Ir$_3$Cu$_2$(0001) slab in R-3m, 10.7 Å film by HSE12s (remark: doubtful: it includes the strain energy of another functional's geometry) → surface energy 2.81 J/m²
CaRh3Ge2 in P6/mmm by HSE06 → shear modulus (Hill average) 83.05 GPa, Young's modulus (Hill average) 210.8 GPa, elastic constant C11 232.6 GPa, elastic constant C12 73.01 GPa, elastic constant C13 116.9 GPa, elastic constant C33 334.0 GPa
Ta$_2$Re$_5$ in C2/m by r2SCAN+SOC (remark: doubtful: it includes the strain energy of another functional's geometry) → formation energy -0.09 eV per atom
Hf$_2$ZrNbS$_8$ in Pm by r2SCAN+rVV10+SOC → density of states within about 0.4 eV of the Fermi level 0.303 states/eV per atom
Ti$_3$Cu$_2$Al in P4/mmm, neutral antisite Ti on the Al sublattice, 24-atom cell, from the pure elements by LDA (remark: doubtful: it includes the strain energy of another functional's geometry) → formation energy 0.86 eV
MgMnBi$_2$S$_4$Br$_2$(110) slab in C2/m, 11.1 Å film by r2SCAN+rVV10 (remark: not the ground state) → electron affinity 4.06 eV
FeCuO in P4/nmm, isolated sheet, 1 layer by LDA (remark: not the ground state; doubtful) → cleavage energy 0.83 J/m²
Ba$_4$GaO in Pmn2$_1$, neutral Ba monovacancy (13-fold site), 24-atom cell, from the pure elements by r2SCAN+D3(BJ) (remark: doubtful: a label or description may not fit the structure that was computed) → formation energy 0.73 eV
TaNb$_2$Mo$_5$(100) slab in I4/mmm, 9.0 Å film by r2SCAN+SOC → work function 4.48 eV
Pt5In, (010) film, about 8 Å thick ({110} on the underlying cubic axes) by optB86b-vdW → work function 5.43 eV
matlockite-type bismuthyl bromide, neutral O monovacancy, 24-atom cell, from the pure elements by HSE06+D3(BJ) (remark: doubtful: it includes the strain energy of another functional's geometry) → formation energy 3.87 eV
Ti$_3$MoPt(001) slab in Cmcm, 4.4 Å film by HSE06 → work function 4.31 eV
NiGeO$_3$(0001) slab in R-3, 18.2 Å film by N12 → ionization potential 5.18 eV
Au$_7$AgSn$_2$Sb$_2$ in C2/m, Ge dopant on a Sn site, 1 in 8 by PBEsol → density of states within about 0.4 eV of the Fermi level 0.378 states/eV per atom
Pd$_3$In in Pm-3m, Pb dopant on a Pd site, 1 in 24 by HSE06 → substitution energy -0.67 eV
TiPd$_4$Ni$_3$Ge$_4$ in P-42m by r2SCAN → net magnetic moment 0.05 μB per atom
MoCo$_3$Si$_4$ in R3, Al dopant on a Si site (next to 6 Co, 1 Mo and 6 Si), 1 in 16 by r2SCAN → substitution energy 0.02 eV
NaGeSbO$_5$ in C2/c, Al dopant on a Ge site, 1 in 6 by HSE06 (remark: doubtful: it includes the strain energy of another functional's geometry) → substitution energy -0.29 eV
RuTlTeO$_6$ in P312 by PBEsol → volume 13.5 Å³ per atom
Pt$_5$Cu in P4/mmm, neutral interstitial C atom, 24-atom cell by HISS → density of states within about 0.4 eV of the Fermi level 0.740 states/eV per atom
Mn2IrCo2NiGa2 in P-4m2, Fe substituting for Ni, 1 in 4 by PBEsol → lattice constant a 4.078 Å, lattice constant c 5.754 Å, mean distance from the doped site to its 8 nearest neighbours 2.445 Å, change in volume per atom -0.521 %
NbAu(100) slab in Cmme, 5.4 Å film by MS-PBEl → work function 4.12 eV
TaNb5As2P4 in P1, neutral As-on-Nb antisite (site 5 of 5), 48-atom cell, from the pure elements by PBEsol → formation energy 4.20 eV
SrRh$_2$As$_2$ in I4/mmm by HISS → calculated band gap 0.00 eV